We ran G0W0@r2SCAN + r2SCAN relaxation energies on interstitial Fe in HfZrO4 in P-1 (an ordered alloy) (remark: a lower state may be missing; less sure for a partly filled d or f shell; a charge may not be stable; the carriers may be the host's own; the host's gap may be too narrow; not converged with the cell's size; not checked against measurements) and found that its double acceptor level (2-/-) above Ev is 5.17 eV.
When Fe substitution at Mo paired with a neighbouring H adatom, free-standing 2D 2H-MoS₂ is calculated with r2SCAN+rVV10 (remark: such values missed their lab check), the acceptor level (-/0) above Ev is 1.30 eV, the acceptor level (-/0) below Ec is 0.47 eV, the vacuum-aligned ε(0/-1) is -4.86 eV, the double acceptor level (2-/-) above Ev is 2.59 eV, the double acceptor level (2-/-) below Ec is -0.82 eV and the vacuum-aligned ε(-1/-2) is -3.57 eV.
When substitutional Ce on the Ge site in zinc-blende GeSi is calculated with HSE06 (remark: less sure for a partly filled d or f shell; not converged with the cell's size; not checked against measurements), the transition level (-/+) above Ev is 0.48 eV and the transition level (-/+) below Ec is 0.62 eV.
When interstitial H in cubic Y2O3 in Ia-3 is calculated with HSE06 (remark: a lower state may be missing; the host's gap may be too narrow), the transition level (-/+) above Ev is 3.49 eV and the transition level (-/+) below Ec is 2.17 eV.
We ran HISS on carbon in an interstitial position (Cᵢ) in monoclinic gallium oxide (spin-polarized, total moment 1 μB at charge state -1 and 0 μB at charge state -2) (remark: this method missed its lab check) and found that its double acceptor level (2-/-) above Ev is 4.41 eV and its double acceptor level (2-/-) below Ec is 0.98 eV.
We ran dielectric-dependent range-separated hybrid r2SCAN on Al on Mo's site in free-standing monolayer 2H-MoTe2 (remark: such values missed their lab check) and found that its double acceptor level (2-/-) above Ev is 1.64 eV, its double acceptor level (2-/-) below Ec is 0.26 eV and its vacuum-aligned ε(-1/-2) is -3.76 eV.
We ran DD-RSH-CAM + a hydrogenic model with r2SCAN's band mass on sodium in an interstitial position (Naᵢ) in tetragonal GeSi₃ in P4̄m2, #115 (atomically ordered alloy) (remark: a lower state may be missing; this method missed its lab check) and found that its donor level (0/+) above Ev is 0.87 eV and its donor level (0/+) below Ec is 0.03 eV.
We ran rev-vdW-DF2 on substitutional Zr at the Cl site in a freestanding β-ZrNCl monolayer (remark: depends on the cell's size; a carrier spreads over the cell; such values missed their lab check) and found that its double donor level (+/2+) above Ev is 0.92 eV, its double donor level (+/2+) below Ec is 0.99 eV and its vacuum-aligned ε(+2/+1) is -5.96 eV.